Calculated properties

Formula & Space group & Functional & Result \\
\hline
Pb2AuI7 & P-1 & r²SCAN+rVV10 & Au-site V_zz 3.98 ×10²¹ V/m²; (V_xx − V_yy)/V_zz at the Au site 0.50; Au NQCC (absolute value) 52.6 MHz; highest pure quadrupole resonance frequency of gold 27.4 MHz \\
CeIBr & P63/mmc & r²SCAN+rVV10 & I-site V_zz 6.51 ×10²¹ V/m²; (V_xx − V_yy)/V_zz at the I site 0.07; I NQCC (absolute value) 108 MHz; highest pure quadrupole resonance frequency of iodine 32.5 MHz; Br-site V_zz -0.94 ×10²¹ V/m²; (V_xx − V_yy)/V_zz at the Br site 0.02 \\
AuScSnSeS2 & Cmcm & DFT (r2SCAN) & Au-site V_zz -41.1 ×10²¹ V/m²; (V_xx − V_yy)/V_zz at the Au site 0.04; Au NQCC (absolute value) 543 MHz; highest pure quadrupole resonance frequency of gold 272 MHz \\
BaSr2CaAg & P4/mmm & DFT (r2SCAN) & Ba-site V_zz 0.46 ×10²¹ V/m²; (V_xx − V_yy)/V_zz at the Ba site 0.00; Ba NQCC (absolute value) 2.65 MHz; highest pure quadrupole resonance frequency of barium 1.33 MHz; Sr-site V_zz -7.61 ×10²¹ V/m²; (V_xx − V_yy)/V_zz at the Sr site 0.03 \\